Simulation summary

[HSE06+D3(BJ)] Sc2Ge (P-3m1) (remark: without LO-TO splitting): highest optical phonon frequency at Γ = 257 cm⁻¹